r2SCAN on r2SCAN+rVV10 geometries gives an O atom (in C6H19HfInN3O2; bonded to H and In; accepting an H bond from O) of the adsorbed product of the step In-O-H* + Hf(NMe2)4 → In-O-Hf(NMe2)3* + HNMe2 (earlier: InMe3 binds at O-H and loses Me as CH4, then H2O replaces the grafted group's Me with OH, releasing CH4 (twice)) on α-cristobalite SiO2 (101) with silanol number αOH = 4.9 nm⁻² (single silanols) (adsorbed at an areal density of 0.61/nm²) (remark: the product may have lower forms) a ground-state Bader charge of O of -1.26 e, a Q_Bader of O (final state, incl. core-hole charge) of -0.79 e and a gain in QTAIM electron population of the adsorbate due to the core hole (exaggerates the charge transfer) of 0.15.
r2SCAN on r2SCAN+rVV10 geometries gives a surface O atom (bonded to 3 Al, and to Al of the adsorbate; 0.2 Å below the adsorbate-free surface's top heavy atom; one of 3 alike) beside intact adsorbed AlMe2(OiPr) on bare α-Al2O3(0001) (coverage 0.73 per nm²) (remark: at best metastable, as a reacted form is lower) a ground-state Bader charge of O of -1.69 e, a Q_Bader of O (final state, incl. core-hole charge) of -0.98 e and a range (max − min) of O 1s shifts over like atoms in the initial-state approximation of 0.09 eV.
r2SCAN on r2SCAN+rVV10 geometries predicts that a surface O atom (bonded to Hf, and to W of the adsorbate; 0.6 Å above the adsorbate-free surface's top heavy atom) beside reacted WF6 (split into F5W (on Hf and O) and F (on Hf)) on bare monoclinic HfO2(-111) (coverage 0.76 per nm²) (remark: other products may be lower) has a ground-state Bader charge of O of -1.05 e and a Q_Bader of O (final state, incl. core-hole charge) of -0.68 e.
r2SCAN meta-GGA predicts that Cl on O's site next to Ge on Zr's site in monoclinic ZrO2 in P21/c (charge +1, on the O site with 3 Zr at 2.05 to 2.16 Å) has a Q_O (Bader, single atom at r = 4.0 Å from the defect centre) of -1.31 e, a Q_O (Bader, single atom at r = 5.0 Å from the defect centre) of -1.35 e, a Q_O (Bader, single atom at r = 5.2 Å from the defect centre) of -1.35 e and a Q_O (Bader, single atom at r = 5.4 Å from the defect centre) of -1.34 e.
r2SCAN on r2SCAN+rVV10 geometries predicts that a surface O atom (bonded to H and Zn, and to Si of the adsorbate; donating an H bond to Cl; 0.4 Å above the adsorbate-free surface's top heavy atom) beside reacted SiMe3Cl (split into C3H9Si (on O) and Cl (on In)) on amorphous InGaZnO4 with 6.9 OH per nm² (coverage 0.86 per nm²) (remark: one small patch, and a learned potential made the glass; the surface is metastable, as it has a lower form; other products may be lower) has a ground-state Bader charge of O of -1.49 e and a Q_Bader of O (final state, incl. core-hole charge) of -0.93 e.